DFT results

According to PBEsol, rhombohedral SrCaBiI (space group No. 160) has a bulk elastic modulus of 24 GPa.
According to PBEsol, tetragonal In$_2$AsSb (space group No. 129) has a bulk elastic modulus of 43 GPa.
At the PBEsol level, monoclinic Mg$_2$BeO$_3$ (space group No. 9) shows a bulk elastic modulus of 142 GPa.
According to PBEsol, orthorhombic PdNi$_5$ (space group No. 65) has a bulk elastic modulus of 222 GPa.
At the PBEsol level, AlYO3 (space group R-3) shows a bulk elastic modulus of 179 GPa. In the lab, AlYO3 (Pnma) shows a bulk modulus of 192 GPa.
According to PBEsol, orthorhombic Al$_2$Ga$_4$PAs$_5$ (space group No. 25) has a bulk elastic modulus of 73 GPa.
At the PET-OMat-S (machine-learned potential) level, trigonal TiW$_2$CN$_2$ (space group No. 156) shows a bulk elastic modulus of 315 GPa.
At the PBEsol level, tetragonal Al$_4$PAs$_2$Sb (space group No. 121) shows a bulk elastic modulus of 70 GPa.
According to PBEsol, orthorhombic SrCaCuGa (space group No. 38) has a bulk elastic modulus of 32 GPa.
According to PET-OMat-S (machine-learned potential), tetragonal In$_4$PAs$_2$Sb (space group No. 121) has a bulk elastic modulus of 47 GPa.
At the PBEsol level, cubic ZrPtRuZn (space group No. 216) shows a bulk elastic modulus of 202 GPa.
At the MACE-MPA-0 (machine-learned potential) level, Zr3V3C5N (space group P4/mmm) shows a bulk elastic modulus of 236 GPa.
According to rVV10, rhombohedral BaBi$_2$O$_4$ (space group No. 166) has a bulk elastic modulus of 63 GPa.
According to PBEsol, monoclinic Nb$_2$Ta$_2$CN$_3$ (space group No. 6) has a bulk elastic modulus of 335 GPa.
According to PET-OMat-S (machine-learned potential), orthorhombic Nb$_2$CSi (space group No. 31) has a bulk elastic modulus of 165 GPa.
According to PET-OMat-S (machine-learned potential), tetragonal HfTi$_3$Zn$_2$ (space group No. 99) has a bulk elastic modulus of 104 GPa.